Within PBEsol on HSE06 geometries, the Ge_Zr–C_O center in m-zirconium dioxide (charge +1, spin 1/2, on the O site with 4 Zr at a mean 2.21 Å, about C1 symmetry, nucleus: O with 1 C at 1.41 Å and 3 Zr at 2.15 to 2.43 Å, 1.41 Å from the atom with the most spin) (remark: this charge is never the stable one) is found to have a ¹⁷O Fermi contact term of -6.80 MHz, a ¹⁷O anisotropic HFCC A_aniso (A∥ = A_iso + 2A_aniso) of -22.1 MHz, a nuclear quadrupole coupling constant of ¹⁷O of -6.72 MHz and a N↑ − N↓ in the atom's Voronoi cell of 0.132 electrons.

The Sc_Hf–C_O center in polar orthorhombic hafnia (No. 29) (charge 0, spin 1/2, on the O site with 3 Hf at a mean 2.10 Å, about C1 symmetry, nucleus: O with 2 Hf at 2.00 to 2.05 Å and 1 Sc at 2.31 Å, 2.86 Å from the atom with the most spin) was studied in PBEsol on HSE06 geometries (remark: this charge is never the stable one; the electron may be partly the host's own), where its ¹⁷O Fermi contact term equals -6.33 MHz, its ¹⁷O anisotropic HFCC A_aniso (A∥ = A_iso + 2A_aniso) equals -3.92 MHz, its nuclear quadrupole coupling constant of ¹⁷O equals 0.85 MHz and its N↑ − N↓ in the atom's Voronoi cell equals 0.030 electrons.

The F_O–F_O center in theta-aluminum oxide (charge -1, spin 1/2, on the O site with 3 Al at a mean 1.83 Å and the O site with 3 Al at a mean 1.79 Å, about C1 symmetry, nucleus: O with 4 Al at 1.79 to 2.04 Å, 3.08 Å from the atom with the most spin) was studied in HSE06 hybrid DFT, where its ¹⁷O Fermi contact term equals -55.9 MHz, its ¹⁷O anisotropic HFCC A_aniso (A∥ = A_iso + 2A_aniso) equals -5.40 MHz, its nuclear quadrupole coupling constant of ¹⁷O equals -1.28 MHz, its asymmetry parameter of the electric-field-gradient (EFG) tensor equals 0.45, its N↑ − N↓ in the atom's Voronoi cell equals 0.048 electrons and its site-projected net spin of s character (PAW sphere) equals 0.006 electrons.